DFT results

crystal & symmetry & method & remark & E$_{mix}$ (ref. MoB$_{2}$ and WB$_{2}$, both P6/mmm) [meV atom⁻¹] \\
\hline
MoW$_{2}$B$_{6}$ & R$\bar{3}$m, #166 & PBEsol & doubtful: the cell and its end members may not have kept one structure & -7.497 \\